First-principles data

When Ba2ClLuO3 [P4/nmm, No. 129] is calculated with MACE-MPA-0 (machine-learned potential), the incompressibility is 61 GPa. When Pt2Mo-type Ni2V (+2% uniaxial deformation along [001]) is calculated with PBEsol, the calculated energy band gap is 0.0 eV.